Within DD-r2SCAN + one-dimensional multiphonon theory with HSE06 coupling, Mo on Ga's site in beta-Ga2O3 (C2/m) (on the Ga site with 6 O neighbours at a mean 2.00 Å, net spin 1 μB at charge +2 and 2 μB at charge +1) (remark: the carrier changes its orbital on the way; from an extrapolated curve; other routes probably dominate; depends on where the coupling is taken; such values missed their lab check badly, and real capture can be far faster) is found to have a direct multiphonon capture cross-section at 300 K (electron capture at charge +2) of 7.5e-22 cm².
A complex of substitutional Sc on the Ga site and substitutional F on the N site in hexagonal GaN (net spin 1 μB at charge +1 and 0 μB at charge 0) was studied in HISS + one-dimensional multiphonon theory with HSE06 coupling (remark: one charge is never the lowest (negative U); it has rearranged away from the named sites; near or past the s-wave limit, so it only shows fast capture; such values missed their lab check badly, and real capture can be far faster), where its direct multiphonon capture cross-section at 300 K (electron capture at charge +1) equals 1e-12 cm².
Substitutional Ru on the In site in bixbyite In2O3 (on the In site with 6 O neighbours at a mean 2.18 Å, net spin 2 μB at charge +1 and 1 μB at charge 0) was studied in HSE06 + one-dimensional multiphonon theory (remark: the carrier changes its orbital on the way; a real capture probably passes through an excited state; other routes probably dominate; such values missed their lab check badly, and real capture can be far faster), where its direct multiphonon capture cross-section at 300 K (electron capture at charge +1) equals 5.4e-19 cm², its direct multiphonon capture cross-section at 150 K (electron capture at charge +1) equals 2.1e-19 cm², its direct multiphonon capture cross-section at 450 K (electron capture at charge +1) equals 9.8e-19 cm², its direct multiphonon capture coefficient at 300 K (electron capture at charge +1) equals 1.4e-11 cm³/s and its activation energy of the capture cross-section near 300 K (electron capture at charge +1) equals 0.04 eV.
Substitutional Os on the Al site in wurtzite AlN (P63mc, no. 186) (net spin 2 μB at charge -1 and 3 μB at charge -2) was studied in r2SCAN + one-dimensional multiphonon theory with HSE06 coupling (remark: the carrier changes its orbital on the way; one vibration describes it poorly; such values missed their lab check badly, and real capture can be far faster), where its direct multiphonon capture cross-section at 300 K (electron capture at charge -1) equals 4.9e-17 cm².
Within DD-r2SCAN + one-dimensional multiphonon theory with HSE06 coupling, Fe on Ti's site in rutile TiO2 (P42/mnm) (net spin 5 μB at charge -1 and 4 μB at charge -2) (remark: depends on the cell's size; from an extrapolated curve; such values missed their lab check badly, and real capture can be far faster) is found to have a direct multiphonon capture cross-section at 300 K (electron capture at charge -1) of 4.9e-15 cm².